With r2SCAN, we obtain for Ag3NpSe4 (C2/m) a minimum Ag–Se interatomic distance of 2.66 Å and a minimum Np–Se interatomic distance of 2.80 Å.
Calculations on Sc₂Rh (Fddd) with r2SCAN yield a minimum Sc–Rh interatomic distance of 2.66 Å.
With r2SCAN, we obtain for Ca₄La (R3̄m) a first-neighbor distance r(Ca–Ca) of 3.87 Å and a first-neighbor distance r(La–La) of 3.87 Å.
Calculations on K₂NaBiO₄ (I4̄) with r2SCAN yield a minimum Bi–O interatomic distance of 2.01 Å, a minimum Na–O interatomic distance of 2.26 Å and a minimum K–O interatomic distance of 2.61 Å.
With r2SCAN+rVV10, we obtain for PtGe₂Te₂Se₂ (C2/m) a minimum Ge–Se interatomic distance of 2.46 Å, a minimum Pt–Ge interatomic distance of 2.50 Å and a minimum Pt–Te interatomic distance of 2.66 Å.
With r2SCAN, we obtain for Zr₆P₂N (C2/m) a minimum Zr–N interatomic distance of 2.23 Å and a minimum Zr–P interatomic distance of 2.68 Å.
With r2SCAN+U, we obtain for Fe₃B₇O₁₃I (Fe-I boracite) (F4̄3c) a minimum B–O interatomic distance of 1.43 Å, a minimum Fe–O interatomic distance of 2.09 Å and a minimum Fe–I interatomic distance of 3.05 Å.
With r2SCAN, we obtain for Y7Pd2Te2 (Imm2) a minimum Y–Pd interatomic distance of 2.87 Å and a minimum Y–Te interatomic distance of 3.14 Å.
Calculations on Mn6Fe6GeSi3 (R-3m) with r2SCAN yield a minimum Fe–Si interatomic distance of 2.36 Å, a minimum Mn–Fe interatomic distance of 2.39 Å, a first-neighbor distance r(Mn–Mn) of 2.43 Å and a minimum Fe–Ge interatomic distance of 2.48 Å.
Calculations on Cs2AlF5 (Pmn21) with r2SCAN yield a minimum Al–F interatomic distance of 1.74 Å and a minimum Cs–F interatomic distance of 2.80 Å.
With r2SCAN, we obtain for HgZn2TeO6 (C2/c) a minimum Te–O interatomic distance of 1.92 Å, a minimum Zn–O interatomic distance of 1.93 Å and a minimum Hg–O interatomic distance of 2.21 Å.
With r2SCAN+U, we obtain for Ac₂U₂O₇ (Fd3̄m) a minimum U–O interatomic distance of 2.27 Å and a minimum Ac–O interatomic distance of 2.47 Å.
Calculations on FeCo₅Pt₁₂ (Cmmm) with r2SCAN yield a minimum Co–Pt interatomic distance of 2.62 Å and a minimum Fe–Pt interatomic distance of 2.63 Å.
Calculations on ZnAl₅ (Cmmm) with r2SCAN yield a first-neighbor distance r(Al–Al) of 2.80 Å and a minimum Zn–Al interatomic distance of 2.80 Å.
With r2SCAN+rVV10, we obtain for Tl₃Cr₂PuSe₆ (C2/m) a minimum Cr–Se interatomic distance of 2.56 Å, a minimum Pu–Se interatomic distance of 2.84 Å and a minimum Tl–Se interatomic distance of 3.17 Å.
With r2SCAN, we obtain for TiNbCo₄ (F4̄3m) a first-neighbor distance r(Co–Co) of 2.38 Å, a minimum Nb–Co interatomic distance of 2.79 Å and a minimum Ti–Co interatomic distance of 2.79 Å.
Calculations on Sr3Th2PaP6 (C2/m) with r2SCAN+rVV10 yield a minimum Pa–P interatomic distance of 2.81 Å, a minimum Th–P interatomic distance of 2.91 Å and a minimum Sr–P interatomic distance of 3.07 Å.
With r2SCAN, we obtain for Sc2RhAu6 (C2/m) a minimum Sc–Rh interatomic distance of 2.71 Å, a first-neighbor distance r(Au–Au) of 2.78 Å and a minimum Sc–Au interatomic distance of 2.83 Å.
With r2SCAN+U, we obtain for LiMnAlF₆ (P3̄1c) a minimum Al–F interatomic distance of 1.81 Å, a minimum Li–F interatomic distance of 1.98 Å and a minimum Mn–F interatomic distance of 2.14 Å.
With r2SCAN+rVV10, we obtain for LaICl₂ (P2₁/m) a minimum La–Cl interatomic distance of 2.94 Å and a minimum La–I interatomic distance of 3.32 Å.
Calculations on CaMgAg₂Sb₂ (Pm) with r2SCAN yield a minimum Ag–Sb interatomic distance of 2.78 Å, a minimum Mg–Ag interatomic distance of 2.78 Å and a minimum Ca–Ag interatomic distance of 2.92 Å.
Calculations on ScNiRhIn (F4̄3m) with r2SCAN yield a minimum Ni–In interatomic distance of 2.74 Å, a minimum Sc–Ni interatomic distance of 2.74 Å and a minimum Sc–Rh interatomic distance of 2.74 Å.
With r2SCAN, we obtain for Ba₂Bi₂Si₄O₁₃ (C2/c) a minimum Si–O interatomic distance of 1.61 Å, a minimum Bi–O interatomic distance of 2.17 Å and a minimum Ba–O interatomic distance of 2.70 Å.
With r2SCAN, we obtain for Ba₂LaAu (P4mm) a minimum La–Au interatomic distance of 3.12 Å, a minimum Ba–La interatomic distance of 3.56 Å and a first-neighbor distance r(Ba–Ba) of 3.98 Å.